Computed values

| Compound | System | Theory | Remark | Isotropic HFCC of magnesium-25 [MHz] | Anisotropic ²⁵Mg hyperfine coupling constant b (A∥ = a + 2b) [MHz] |
|---|---|---|---|---|---|
| magnesia | (Ti_Mg–N_O) defect complex, charge 0, spin 1/2, about C4v symmetry, nucleus: Mg with 5 O at 2.09 to 2.14 Å and 1 N at 2.12 Å, 2.91 Å from the atom with the most spin, mean of 4 alike | DD-PBE0 on HSE06 geometries | the isotropic part lacks core polarization | 0.31 | -0.18 |